1. zinc-blende ZnTe, uniaxial [111] strain of +3%: DFT (PBEsol) (remark: doubtful) uniaxial stress σ (positive in tension) 2.476 GPa